According to HSE06 hybrid DFT, Ir_Al in alpha-alumina (charge -1, spin 1/2, about C1 symmetry, nucleus: Al with 6 O at 1.82 to 2.03 Å, 2.75 Å from the atom with the most spin) (remark: the isotropic part lacks core polarization) has a principal ²⁷Al hyperfine value (smallest in size) of -4.13 MHz, a principal ²⁷Al hyperfine value (middle in size) of -6.21 MHz and a principal ²⁷Al hyperfine value (largest in size) of -6.52 MHz.

At the HSE06 hybrid DFT level, Ge on Al's site next to Ti on Al's site in wurtzite AlN [P63mc] (charge -1, spin 1/2, about Cs symmetry, nucleus: Al with 4 N at 1.88 to 1.90 Å, 3.05 Å from the atom with the most spin, mean of 2 alike) (remark: the isotropic part lacks core polarization) shows a principal ²⁷Al hyperfine value (smallest in size) of 9.90 MHz, a principal ²⁷Al hyperfine value (middle in size) of 10.9 MHz and a principal ²⁷Al hyperfine value (largest in size) of 11.4 MHz.